transition-state theory with Eckart tunneling on ωB97M-V//ωB97X-D3(BJ) gives the gas-phase protolysis Ir(EtCp)(chd) + N2H4 → Ir(NH2NH)(chd) + EtCpH (EtCpH: 1-ethylcyclopentadiene, chd: 1,3-cyclohexadiene) (remark: this method missed its lab check on rates) a log10 rate constant (cm3 molecule-1 s-1, 100 °C, high-P limit) of -37.8, a log10 rate constant (cm3 molecule-1 s-1, 200 °C, high-P limit) of -32.8, a log10 rate constant (cm3 molecule-1 s-1, 300 °C, high-P limit) of -29.6 and a log10 rate constant (cm3 molecule-1 s-1, 400 °C, high-P limit) of -27.3.

r2SCAN predicts that Rh_Hf in monoclinic HfO₂ (charge -1, atom: O with 3 Hf at 2.14 to 2.26 Å and 1 Rh at 2.23 Å, 2.2 Å from the defect) has a ground-state q_Bader(O) of -1.28 e and a shift in the QTAIM atomic charge of O from its value in the defect-free crystal of 0.07 e.